DFT results

Formula & System & Theory & Remark & Shortest interatomic distance from Zn [Å] \\
\hline
an extra Zn atom in amorphous La2Si2O7 & charge +1, mean over cells' lowest sites & r²SCAN & this method missed its lab check; a learned potential made the glass; charge or spin leaves the guest in some cells & 1.95 \\